r2SCAN+U+rVV10 gives manganese(II) molybdate [I4$_{1}$/a] a largest site-resolved magnetic moment of 4.36 μ_B, a volume magnetization μ$_{0M}$ of 0.00 T and a lowest energy among non-FM spin configurations, referenced to FM of -3 meV per magnetic atom.
r²SCAN gives Lu$_{5}$IrSb$_{2}$ [I4/mcm] a largest site-resolved magnetic moment of 0.21 μ_B, a volume magnetization μ$_{0M}$ of 0.00 T, an abs(P(E$_{F}$)) of 0.0 % and a lowest energy among non-FM spin configurations, referenced to FM of -19 meV per magnetic atom.